[PBEsol ΔSCF on r2SCAN+rVV10 geometries] α-cristobalite SiO2(101) with 4.9 Cl per nm², C atom (in CH3; bonded to 3 H, and to Si of the surface) of reacted AlMe3 (split into C2H6AlCl (with Cl from the slab, with no bond to the surface) and CH3 (on Si)), coverage 0.61 per nm² (remark: not checked against measurements; other products may be lower): C 1s core-level shift with respect to C bound to 3 H and Al in gaseous TMA = 0.13 eV
[HSE06 ΔSCF on r2SCAN+rVV10 geometries] clean anatase TiO₂(101), C atom (bonded to O and Mo; one of 6 alike) of intact adsorbed Mo(CO)6, coverage 0.86 per nm² (remark: not checked against measurements): core-electron binding-energy shift of C 1s relative to C bonded to O and Mo in molybdenum hexacarbonyl vapour = -0.12 eV
[HSE06 ΔSCF on r2SCAN+rVV10 geometries] amorphous HfO2 with 6.7 OH per nm², C atom (bonded to 3 H and N; one of 6 alike) of intact adsorbed HfCp(NMe2)3, coverage 0.84 per nm² (remark: not checked against measurements; one small patch, and a learned potential made the glass; at best metastable, as a reacted form is lower; a bond of the surface opens): C 1s binding energy shift vs. C bound to 3 H and N in HfCp(NMe2)3 vapor = -0.53 eV